Simulation summary

- rutile SnO2, gold dopant on a tin site (Au_{Sn}), charge 0, spin 1/2, about C2h symmetry: DD-PBE0 on HSE06 geometries total net spin on gold atoms 0.42 electrons, total net spin on oxygen atoms 0.57 electrons, total net spin on tin atoms 0.01 electrons